Calculated properties

Task: estimate the transition-state theory on optB88-vdW//r2SCAN+rVV10 result for the reaction O-H* + MoCl5 → O-MoCl4* + HCl at a full inhibitor layer of benzoic acid (bound by PhCOOH + OH* → C7H5O2* + H2O; 3.4 per nm²), less one molecule per cell, on amorphous SiO2 film surface with an areal OH density of 4.1/nm² (1.45 nm² cell, gas at 10 Pa) (remark: not checked against measurements; one patch of a glass that a learned potential made; the slab has a lower form; with estimated vibrations).
Answer: log10 of the net rate per site in s⁻¹, ignoring competing reactions (250 °C) -4.2, log10 of the net rate per site in s⁻¹, ignoring competing reactions (400 °C) -3.4 and log10 of the net rate per site in s⁻¹, ignoring competing reactions (550 °C) -3.0